RPBE predicts that NdVO4 in I41/amd (remark: the highest polar mode's) has a transverse optical phonon frequency at the Γ point of 760 cm-1.